Simulation summary

We ran HISS on MoLaN2 (space group P4/mmm) and found that its calculated band gap is 0.00 eV.
When the Si(Ge) defect in Co7Ti4Ge6 (space group Im-3m) (sublattice concentration 1/12) is calculated with HSE06 hybrid DFT, the density of states within about 0.4 eV of the Fermi level is 0.576 states/eV per atom.
We ran HSE06 hybrid DFT on the (010) surface plane of lanthanum indate (space group P2_1/m) (slab thickness = 4.1 Å) and found that its ionization potential is 6.27 eV.
When Sn6Cu4AuCo (space group C2/m) is calculated with r2SCAN meta-GGA, the calculated band gap is 0.00 eV.
We ran HSE06 hybrid DFT on the (100) surface plane of AuPdLaGe2 (space group P4/nmm) (slab thickness = 8.8 Å) and found that its work function is 4.09 eV.
We ran HSE06 hybrid DFT on the (010) surface plane of CdCu2GeS3Te (space group Cm) (slab thickness = 11.9 Å) and found that its surface energy is 0.40 J/m2.
When the (10-10) surface plane of Bi2CeLi3 (space group P-3m1) (slab thickness = 12.1 Å) is calculated with MACE-MPA-0 (machine-learned potential), the surface energy is 0.72 J/m2.
When the (010) surface plane of WSi2C3 (space group Imm2) (slab thickness = 9.6 Å) is calculated with r2SCAN meta-GGA, the surface energy is 1.45 J/m2.